Compound  Case  Functional  Bader charge of the reacting Mo atom at the transition state [e]  Bader charge of the reacting W atom at the transition state [e]  Bader charge of the reacting F atom at the transition state [e]
Mo(110) surface, no adsorbates or surface termination groups  reaction WF5* → WF4* + F* (further dissociation; following WF6 → WF5* + F*; the grafted W is bonded to four Mo of the surface), 1.12 nm² surface cell  r²SCAN+rVV10  0.03  1.85  -0.71